## SnSi2Ge3 in C2
PET-OMat-S (machine-learned potential) results
cell volume per atom: 24.5 Å^3/atom

## ZrSe2 in P-3m1, Sb substituting for Se, under +0.75% of biaxial strain in the (0001) plane, 1 in 18
PBE+D3(BJ) results
remark: doubtful
total magnetic moment per cell: 0.169 μ_B
largest local spin magnetic moment μ_spin: 0.030 μ_B

## NbWS4 in P-6m2, hexagonal, P_S defect (next to 3 W), P doping level: 2.78%
optB88-vdW results
remark: doubtful
DOS near EF (about ±0.4 eV): 0.409 states/eV per atom

## ThPdSn in F-43m, cubic, As_Sn defect, As doping level: 25%
r²SCAN results
lattice parameter a: 6.730 Å
mean distance between the dopant and its 4 nearest neighbours: 2.934 Å
relative change in mean atomic volume: -2.163 %

## MnFe6Co in P4/mmm, tetragonal, Ir_Co defect, 1/4 substitution
PBE results
DOS near EF (about ±0.4 eV): 0.963 states/eV per atom
spin polarization near EF: 24.77 %
total magnetic moment per cell: 65.97 μ_B
largest local spin magnetic moment μ_spin: 2.409 μ_B

## BiSb3Se3Te3 in Cm
r²SCAN+D3(BJ) results
calculated energy gap: 0.25 eV

## rock-salt ZrN in Fm-3m, (110) surface, 11.3 Å film
PBEsol results
mean nearest-neighbour (NN) spacing: 2.207 Å
height difference between the highest and lowest nuclei in the film: 9.484 Å
shortest interatomic distance d_min: 2.151 Å

## RuBr3 in P63/mcm, hexagonal
PBE results
remark: doubtful
DOS near EF (about ±0.4 eV): 0.625 states/eV per atom